| formula | symmetry | case | theory | remark | result |
|---|---|---|---|---|---|
| Al8Pt | I4/mmm, No. 139 | Pt-site Ir (Ir_Pt), 1 in 8 | HSE06 | doubtful: it includes the strain energy of another functional's geometry | energy of substitution 0.10 eV |
| Bi3SbSe3Te3 | Cm, No. 8 | neutral F interstitial (F_i), 30-atom cell, from the pure elements | SevenNet-l3i5 (machine-learned potential) | doubtful: it includes the strain energy of another functional's geometry | formation enthalpy -2.01 eV |
| ZnAgHf | I4mm, No. 107 | - | r2SCAN+rVV10 | - | N(E) within ~0.2 eV of EF 0.721 states/eV per atom; average Fermi velocity 4.816 10⁵ m/s |
| L12 Rh3Sc | - | (311) face, 3.5 Å film | HSE06 | - | calculated band gap Eg 0.00 eV |
| MgLaPd2Al | P4/nmm | (100) surface, 10.7 Å film | HSE06 | doubtful: it includes the strain energy of another functional's geometry | surface energy σ 1.03 J m-2 |
| Ga2In3AsSb4 | P1, No. 1 | In-site Pb (Pb_In) (next to 1 As and 3 Sb), 1 in 9 | PET-MAD-S 1.6 (machine-learned potential) | - | energy of substitution 0.93 eV |
| FeCo | Pm-3m, No. 221 | (110) face, 4.0 Å film | MEAM (force field) | - | surface energy σ 2.38 J m-2 |
| AlCo2Si2 | P-3m1, No. 164 | Al-site Cd (Cd_Al), 1 in 9 | r2SCAN | - | a 3.921 Å; lattice constant c 4.584 Å; mean dopant–neighbour distance over the 6 closest atoms 2.462 Å; relative change in volume per atom 1.435 % |